{"formula": "amorphous gallium zinc oxide with an atomic Ga:Zn ratio of 1:5", "case": "O atom (bonded to 1 Ga and 2 Zn at 1.84 to 1.96 Å), pristine, quenched model 1", "xc": "LAK on r2SCAN geometries", "remark": "such values missed their lab check; a learned potential made the glass; the sign means little, as η is near 1", "¹⁷O quadrupole coupling C_Q (eQV_zz/h) [MHz]": -3.78}
{"formula": "AlNi", "sg": "#221", "case": "chemical (antisite) disorder, chemical long-range order 0.00 on a scale from 0 for random to 1 for ordered, stationary atoms, mean over directions", "xc": "r2SCAN + Kubo-Greenwood on PBEsol geometries", "remark": "not checked against measurements; the lattice partly rebuilt itself on relaxing; a cell changed shape, which a film might not allow", "ρ_res [μΩ·cm]": 93.8}
{"formula": "neutral Xe atom interacting with a neutral Hg atom in vacuum", "case": "collision: head-on, energy: CM frame, electronic state: lowest found", "xc": "scalar-relativistic r2SCAN", "remark": "not checked against measurements", "classical turning point at 1 eV [Å]": 2.702, "classical turning point at 3 eV [Å]": 2.339, "classical turning point at 10 eV [Å]": 1.952, "classical turning point at 30 eV [Å]": 1.630, "classical turning point at 100 eV [Å]": 1.309, "classical turning point at 300 eV [Å]": 1.048}
{"formula": "ZnGaInO4", "sg": "#10", "case": "F_O-F_i associate, Ga and Zn ordered in rows, charge +2, spin 1, on the O site with 2 Ga and 2 Zn at a mean 1.99 Å, about C1 symmetry, nucleus: Zn with 5 O at 1.96 to 2.13 Å, 5.05 Å from the atom with the most spin", "xc": "PBEsol on HSE06 geometries", "remark": "the defect's images may have set the spin's place", "eQV_zz/h (⁶⁷Zn) [MHz]": -9.07, "Voronoi atomic spin population ρ [electrons]": 0.022}
{"formula": "SiO2(101) surface (α-cristobalite) bearing 4.9 OH/nm² as single silanols", "case": "reaction O-Mo(NMe2)3* → O-Mo(NMe2)(NMeCH2)* + HNMe2 (hydrogen transfer between ligands; following O-H* + Mo(NMe2)4 → O-Mo(NMe2)3* + HNMe2; the grafted Mo is bonded to one O of the surface), periodic surface cell, 1.63 nm²", "xc": "r2SCAN+rVV10", "ZPE correction to the barrier [eV]": -0.12, "change in the reaction energy on including ZPE, with the products fully separated [eV]": -0.06}
{"formula": "an isolated pair of neutral Ge and In atoms", "case": "lowest electronic state found, relative to the separate atoms", "xc": "scalar-relativistic Hartree-Fock", "remark": "not checked against measurements", "potential energy of interaction with the atoms 2.4 Å apart [eV]": -0.990}
{"formula": "reaction Mo(CH3NCH2)* → Mo* + CH3NCH2* on Mo/N-terminated β-Mo2N(001)", "xc": "rev-vdW-DF2", "remark": "this method puts whole depositions too far uphill", "reaction energy relative to isolated adsorbed species, without coadsorbate interactions [eV]": -0.02}
{"formula": "SiClCH3* fragmentation step giving CH3* + SiCl* on an Ni(111) slab", "xc": "optB88-vdW//rev-vdW-DF2", "remark": "the same calculation in rev-vdW-DF2 missed its lab check", "reaction barrier measured from the adsorbed reactant [eV]": 0.85}
{"formula": "Si(100)-(2×1):H with one H per dimer atom", "case": "butylphosphonic acid adsorbed, simulation cell cross-section 1.18 nm²", "xc": "transition-state theory on HSE06-D3(BJ)//r2SCAN+rVV10", "remark": "not checked against measurements", "log10 of the rate coefficient for molecular desorption in s⁻¹ at 150 °C": 10.2, "log10 of the rate coefficient for molecular desorption in s⁻¹ at 250 °C": 11.8, "log10 of the rate coefficient for molecular desorption in s⁻¹ at 350 °C": 12.9}
{"formula": "Al2Cu", "sg": "#140", "case": "C bound to the Al vacancy", "xc": "r2SCAN+rVV10 on rescaled r2SCAN geometries", "remark": "not checked against measurements", "base-10 logarithm of the number of vacancies per host atom needed to bind half of the carbon atoms at 100 °C": -4.0, "base-10 logarithm of the number of vacancies per host atom needed to bind half of the carbon atoms at 400 °C": -2.6, "base-10 logarithm of the number of vacancies per host atom needed to bind half of the carbon atoms at 800 °C": -1.9}
{"formula": "the reaction IrF6(g) + (CH3)2NNH2(g) → Ir(s) + 2 HCN(g) + 6 HF(g)", "xc": "r2SCAN+rVV10//rev-vdW-DF2", "remark": "this method missed its lab check, putting depositions too far uphill", "electronic reaction energy ΔE_r [eV]": -2.48, "thermodynamic driving force as ΔG of reaction at 200 °C, each gas at 1 bar [eV]": -7.09, "thermodynamic driving force as ΔG of reaction at 300 °C, each gas at 1 bar [eV]": -7.96, "thermodynamic driving force as ΔG of reaction at 400 °C, each gas at 1 bar [eV]": -8.84}
{"formula": "neutral Tc atom interacting with a neutral Pd atom in vacuum", "case": "lowest electronic state found, relative to the separated-atom limit", "xc": "scalar-relativistic LDA", "remark": "not checked against measurements", "potential energy of interaction with the atoms 0.7 Å apart [eV]": 943.6, "potential energy of interaction with the atoms 0.8 Å apart [eV]": 544.7, "potential energy of interaction with the atoms 0.9 Å apart [eV]": 319.0, "potential energy of interaction with the atoms 1 Å apart [eV]": 191.1, "potential energy of interaction with the atoms 1.1 Å apart [eV]": 115.8, "potential energy of interaction with the atoms 1.2 Å apart [eV]": 69.96}
{"formula": "non-crystalline In–Ga–Zn oxide with [In]:[Ga]:[Zn] = 3:1:2", "case": "O atom (neighbours Zn at 1.94 Å (which has 4 O), In at 2.16 Å (7 O), In at 2.20 Å (6 O), In at 2.20 Å (7 O); 3.12 Å from the defect) at an O vacancy holding one H (charge +1; as H on metal; the missing O was bonded to 2 In, 1 Ga and 1 Zn; nearest metals Zn at 1.8 Å, In at 2.0 Å, In at 2.1 Å, Ga at 2.8 Å and Ga at 3.5 Å)", "xc": "DFT (r2SCAN)", "remark": "not checked against measurements; a learned potential made the glass; without the cell's charged background, about 0.2 eV higher per unit of positive charge; with the core hole its sign may differ", "initial-state contribution to the O 1s binding energy shift from the average over O atoms in the defect-free film [eV]": -0.32, "initial-state O 1s core-level binding energy shift relative to the same atom in the defect-free structure [eV]": -0.38}
{"formula": "zinc-blende BP", "case": "point defect Cr_B, Δμ_i = 0 for all elements, relative to the elemental phases", "xc": "rev-vdW-DF2 with HSE06 band edges", "remark": "not checked against measurements", "defect formation enthalpy with the Fermi energy at midgap [eV]": 3.90, "ground-state defect charge for E_F − E_V = E_g/2 [e]": 1}
{"formula": "bare Ru(0001)", "case": "tetrakis(dimethylamido)hafnium adsorbed on a full inhibitor layer of 1,2,4-triazole (bound by triazole → C2H3N3*; 3.8 per nm²), less one molecule per cell,, 1.57 nm² cell", "xc": "transition-state theory on optB88-vdW//r2SCAN+rVV10", "remark": "not checked against measurements; it binds more strongly between the inhibitors; with estimated vibrations", "Arrhenius E_a for molecular desorption at 250 °C [eV]": 1.04, "log10 of the rate coefficient for molecular desorption in s⁻¹ at 150 °C": 6.7, "log10 of the rate coefficient for molecular desorption in s⁻¹ at 250 °C": 9.1, "log10 of the rate coefficient for molecular desorption in s⁻¹ at 350 °C": 10.7}
{"formula": "substitutional F on the O site in amorphous In-Zn-O (In:Zn = 1:3)", "case": "site: O, original neighbors: In 2.08 Å, In 2.11 Å, Zn 2.15 Å, In 2.35 Å", "xc": "HSE06 (relaxed in HSE06)", "remark": "a learned potential made the glass; not checked against measurements; one site in one model", "ΔE for filling V_O with ½F2 (q = 0 → +1, E_F = E_CBM, negative if favorable) [eV]": -3.96, "ΔE for filling V_O with ½F2 (q = +2 → +1, E_F = E_CBM, negative if favorable) [eV]": -3.47}
{"formula": "(NH2 + H)/AlN(10-10) at full coverage (one NH2 atop each surface Al, one H atop each surface N)", "case": "band of the N-H stretch of hydrogen-bonded NH bonded to three Al (one mode per cell) at the reacting site after the step N-H* + HfCl4 → N-HfCl3* + HCl, supercell cross-section 0.9 nm²", "xc": "r2SCAN+rVV10", "remark": "not checked against measurements; noisy force constants; the product may have lower forms", "IR intensity per cell with the field normal to the surface [km/mol]": 32}
{"formula": "clean Si(001)-2×1, strained by −3.0% in its plane", "case": "reaction P (adatom) + Si (top layer) → P (top layer) + Si (adatom) (an adatom's exchange into the top layer), 2.22 nm² cell", "xc": "r2SCAN+rVV10", "remark": "not checked against measurements", "energy change of the reaction [eV]": 0.44, "reaction energy for forming the product at the most favorable site found [eV]": -0.03}
{"formula": "GaPtLi2", "sg": "#216", "xc": "r2SCAN + Boltzmann transport with electron-phonon scattering", "remark": "this method missed its lab check on Hall coefficients for a constant mean free path", "initial slope dρ_H/dB of the ordinary Hall resistivity at 295 K (negative if electron-like) [×10⁻¹⁰ m³/C]": 0.788, "μ_Hall (T = 295 K, e-ph scattering only) [cm²/Vs]": 9.2}
{"formula": "gas-phase ion-pair formation e⁻ + Ta(NtBu)H → TaH⁻ + NtBu⁺ (rearranged) + e⁻", "xc": "PBE0-D3(BJ)//ωB97X-D3(BJ)", "remark": "not checked against measurements; a ground state's spin is unsure; lacks the spin-orbit correction", "thermochemical reaction threshold ΔE(0 K) [eV]": 11.18}
{"formula": "vacuum-separated HfO2 (111) slab containing 2 cation planes and constructed from the non-centrosymmetric orthorhombic structure (space group Pca2_1)", "case": "polar along c, 4 O removed from each face per 45 Å² cell and 2 F added per O removed, polarity labels refer to the as-cut slab", "xc": "r2SCAN+rVV10", "remark": "not checked against measurements; the film left that phase as it relaxed, and what it became depends on the search; the phase may yet survive in DFT", "⟨M–O⟩ bond length of 3-coordinated O at the positive polar (P⁺) termination [Å]": 2.09, "average Bader charge of 3-fold coordinated O on the positive polar surface [e]": -1.28}
{"formula": "Ga5Pd", "sg": "#140", "case": "crystal structure from r2SCAN", "xc": "LAK + Boltzmann transport with a constant mean free path", "remark": "the same calculation in r2SCAN missed its lab check; so anisotropic that a polycrystal's value can lie far from the mean", "ordinary low-field Hall coefficient R_H for B ∥ a at 295 K (negative for electrons) [×10⁻¹⁰ m³/C]": 3.00, "low-field ordinary Hall coeff. (295 K, B ∥ c, n-type negative) [×10⁻¹⁰ m³/C]": 1.25, "direction-averaged ordinary low-field Hall coefficient R_H at 295 K (negative for electrons) [×10⁻¹⁰ m³/C]": 2.42}
{"formula": "wurtzite GaN with Be on 25% of the cation sites and Si on 25% of the cation sites", "case": "stress-free, one quasi-random Ga24Be12Si12N48 cell, single domain", "xc": "DFT (LDA)", "remark": "not checked against measurements", "piezoelectric stress coefficient e33 [C/m2]": 0.68, "piezoelectric stress coefficient e31 [C/m2]": -0.31, "piezoelectric stress coefficient e15 [C/m2]": -0.21, "e31,eff of a substrate-clamped thin film [C/m2]": -0.47}
{"formula": "neutral Nb atom interacting with a neutral Sb atom in vacuum", "case": "lowest electronic state found, relative to the separated-atom limit", "xc": "scalar-relativistic Hartree-Fock", "remark": "not checked against measurements", "potential energy of interaction with the atoms 1.4 Å apart [eV]": 54.88, "potential energy of interaction with the atoms 1.5 Å apart [eV]": 37.34, "potential energy of interaction with the atoms 1.6 Å apart [eV]": 25.35, "potential energy of interaction with the atoms 1.8 Å apart [eV]": 11.60, "potential energy of interaction with the atoms 2 Å apart [eV]": 5.131, "potential energy of interaction with the atoms 2.2 Å apart [eV]": 1.806}